gaseous RhCl2⁻, triplet, anion of: rhodium dichloride by PBE0-D3(BJ)//ωB97X-D3(BJ) (remark: the singlet is spin-contaminated, so the true gap is probably about twice this) -> singlet–triplet electronic energy gap (ES − ET) 0.41 eV